Simulation summary

Ag2 Au4 Cd2 Li1 (space group No. 8) / DFT-LDA (remark: doubtful: it includes the strain energy of another functional's geometry) / energy of mixing ΔE_mix (reference states: Au4Ag2Li3 and Au4Ag2Cd3, both in space group C2/m) -9.458 meV per atom